First-principles data

| Compound | Space group | Case | Functional | Result |
|---|---|---|---|---|
| sigma-phase Ta2Al | - | +0.5% uniaxial strain along [110] | MACE-MPA-0 (machine-learned potential) | strain energy per atom 0.291 meV/atom; uniaxial stress (tension positive) 1.097 GPa |
| rock-salt AgCl | - | -3% biaxial strain in the (110) plane | GGA-PBE | strain energy per atom 4.208 meV/atom; average in-plane stress (tensile positive) -0.982 GPa |
| Ti3WSi8 | Amm2, orthorhombic | -1% uniaxial strain along [100] | PET-OMAD-S (machine-learned potential) | strain energy per atom 0.750 meV/atom; uniaxial stress (tension positive) -1.751 GPa |
| SnHf5N8 | R-3m, rhombohedral | -2% biaxial strain in the (0001) plane | MACE-MPA-0 (machine-learned potential) | strain energy per atom 11.45 meV/atom; average in-plane stress (tensile positive) -7.072 GPa |
| WO3 | Pm-3m, cubic | +1% biaxial strain in the (110) plane | GGA-PBEsol | strain energy per atom 3.537 meV/atom; average in-plane stress (tensile positive) 4.333 GPa |
| BaTe2 | I4/mcm | -1% biaxial strain in the (001) plane | PET-OMAD-S (machine-learned potential) | strain energy per atom 1.254 meV/atom; average in-plane stress (tensile positive) -0.539 GPa |
| ordered Hf0.25Ti0.75O2 | P2, monoclinic | +1.5% biaxial strain in the (001) plane | GFN1-xTB (tight binding) | strain energy per atom 2.580 meV/atom; average in-plane stress (tensile positive) 2.767 GPa |
| LaYTa2O8 | C2, monoclinic | -0.75% biaxial strain in the (001) plane | SevenNet-0 (machine-learned potential) | strain energy per atom 0.810 meV/atom; average in-plane stress (tensile positive) -1.331 GPa |